PBEsol on rescaled r²SCAN geometries predicts that Br trapped at a vacancy of Mo in MoN (space group Pnma) (Br next to 5 Mo and 6 N, host N displaced off the lattice sites) (remark: not checked against measurements; the small cell strains the interstitial, raising its energy; the small cell strains the trapped impurity, raising its energy) has a binding energy Eb between the vacancy and the Br interstitial (zero-point vibrations omitted, positive if binding is favourable) of 2.62 eV and a Br–vacancy binding energy (relative to interstitial Br, positive for attraction, with r2SCAN ZPE correction) of 2.63 eV.

RPBE on rescaled r²SCAN geometries predicts that the V_Ti–Br complex in dititanium nitride (space group #136) (Br with 4 N and 5 Ti neighbors) (remark: not checked against measurements) has a binding energy Eb between the vacancy and the Br interstitial (zero-point vibrations omitted, positive if binding is favourable) of 3.38 eV and a Br–vacancy binding energy (relative to interstitial Br, positive for attraction, with r2SCAN ZPE correction) of 3.38 eV.